DFT results

## NaAsF6 (No. 225)
G₀W₀@r²SCAN, before the exciton results
calculated fundamental gap from G0W0 without electron–hole interaction: 11.71 eV

## LiBPO4F (No. 9)
r2SCAN results
density: 2.48 g/cm3
signed distance to the hull of all other phases (positive above): 28 meV/atom
E_coh: 5.55 eV/atom

## SrSi6N8 (No. 44)
HSE06 results
calculated minimum direct energy gap: 4.87 eV

## K2Cu2ThS4 (C2/m)
r2SCAN results
mean atomic volume: 23.2 Å^3/atom